4H-SiC(0001) slab whose top Si atoms each carry one OH, ordered monolayer of the aminosilane C6H17NSi (O-H* + R-SiMe2(NMe2) → O-SiMe2R* + HNMe2, R = ethyl), 2.44 molecules per nm², 1 per cell by r2SCAN+rVV10 on rev-vdW-DF2 geometries (remark: not checked against measurements; on the hexagonally stacked one of this polytype's two terraces) => reaction energy per molecule relative to the uncoated surface and gas-phase molecules (negative = favorable) -0.32 eV
pristine α-Al<sub>2</sub>O<sub>3</sub>(0001), ordered monolayer of the carboxylic acid C8H8O2 (R-COOH → RCOO* + H*, R = benzyl, H* on a surface anion), 5.11 molecules per nm², 2 per cell by rev-vdW-DF2 (remark: not checked against measurements; includes a rearrangement of the surface) => reaction energy per molecule relative to the uncoated surface and gas-phase molecules (negative = favorable) -2.60 eV, grafting energy per unit area from the vapour onto the ungrafted surface (negative = favourable) -13.3 eV/nm²